Compound, Space group, Theory, Mean spacing of the layers [Å]
VPt4S3Se7, "Cm, monoclinic", r²SCAN+D3(BJ), 5.227
Sn3S3Se2Te, "Cm, monoclinic", HSE06+D3, 6.324
ordered Sn0.5Ge0.5Se2, "P21/m, monoclinic", HSE06+D3, 6.296